{"formula": "surface reaction HCOOH_ads → HCOO_ads + H_ads on Mo(110) with 1.8 × 10¹⁴ cm⁻² of preadsorbed CH2CHCHCH2", "case": "simulation cell of 1.12 nm² in the surface plane", "xc": "rev-vdW-DF2", "remark": "this method missed its lab check on clean surfaces' barriers; the layer has a lower arrangement that the search missed; any barrier to entering the layer is left out", "transition-state energy relative to the gas-phase reactant [eV]": -1.11}
{"formula": "the reaction Ir(CH2CHCH2)(CO)3* → Ir(CH2CHCH)(CO)3* + H* on Ir(211) precovered with 7.7 O per nm²", "case": "1.82 nm² cell", "xc": "r2SCAN+rVV10//rev-vdW-DF2", "remark": "the same calculation in rev-vdW-DF2 missed its lab check on clean surfaces' barriers; a lower path, on which other bonds change too, may exist; the path may rise further; only an estimate, as no saddle converged", "transition-state energy relative to the gas-phase reactant [eV]": -2.24}
{"formula": "dissociation of Ru(CH2CHCHCH2)(CO)3* into Ru(CO)3* and CH2CHCHCH2* on the Ru(0001) surface precovered with CH2CHCHCH2 at 1.9 nm⁻²", "case": "simulation cell of 1.59 nm² in the surface plane", "xc": "optB88-vdW//rev-vdW-DF2", "remark": "the same calculation in rev-vdW-DF2 missed its lab check on clean surfaces' barriers", "transition-state energy relative to the gas-phase reactant [eV]": -2.92, "transition-state energy relative to that on the clean surface, both referenced to the gas phase [eV]": 0.81}
{"formula": "adsorbed SiH4 → adsorbed SiH3 + adsorbed H on Ni/Si-terminated NiSi(111) bearing 1.9 Me-amd ligands per nm²", "case": "1.54 nm² cell, Me-amd: N,N'-dimethylacetamidinate", "xc": "rev-vdW-DF2", "remark": "this method missed its lab check on clean surfaces' barriers; the search may have missed a lower arrangement of the layer", "transition-state energy relative to the gas-phase reactant [eV]": 0.02}